Calculated properties

Task: estimate the PBEsol result for HfZrN (hafnium zirconium nitride) in Cmmm (1:1 superlattice).
Answer: calculated density 10.20 g cm⁻³, mean nearest-neighbor separation 2.227 Å, a 7.482 Å, unit-cell edge length b 7.603 Å, cell length c 3.249 Å and average distance from Hf to its 3 nearest neighbors 2.224 Å

Task: estimate the PBE result for Pd2GeSi in Pmc21.
Answer: N(E) within ~0.4 eV of E_F 0.278 states/eV per atom

Q: What does HSE06@PBE give for a sheet of HfS2 (hafnium sulfide) (180°-twisted bilayer, S-on-Hf stacking)?
A: The theoretical minimum direct band gap is 3.080 eV.

Q: What does PBE+D3(BJ) give for a sheet of TlGaSeTe (bilayer, 180° twist, Te above a hollow site) (remark: doubtful)?
A: The vacuum work function is 4.50 eV.

Q: What does SevenNet-l3i5 (machine-learned potential) give for ZnSiO3 in C2/m?
A: The Debye temperature from elastic constants is 556.0 K.

Q: What does PBE give for MgGeAsP in I2_12_12_1 (1:1 superlattice)?
A: The hole effective mass m_h* harmonically averaged over directions is 0.183 mₑ.

Q: What does LDA give for a sheet of MoSe2 (molybdenum selenide) (parallel bilayer, Se-on-Se stacking)?
A: The bilayer E_bind per unit area is 0.086 J/m².

Q: What does WC give for ZrNbC2 (zirconium niobium carbide) in P4/mmm?
A: The theoretical energy band gap is 0.00 eV.